{"compound": "rhombohedral strontium nickel oxide SrNi4O8", "space_group": "R-3m, No. 166", "system": "Be replacing O (BeO) (site 1 of 2), substituted fraction x = 1/16", "method": "HISS", "density of electronic states g(E) within roughly 0.4 eV on either side of the Fermi level [states/eV per atom]": 0.000, "net spin magnetization integrated over the cell [μB]": 6, "largest single-site spin moment (m_max) [μB]": 1.747}
{"compound": "Pt2NiCuAl6", "space_group": "Cm", "system": "Zn substituting for Pt (next to 8 Al, 2 Cu and 1 Pt), 1 in 6", "method": "HISS", "density of electronic states g(E) within roughly 0.4 eV on either side of the Fermi level [states/eV per atom]": 0.155}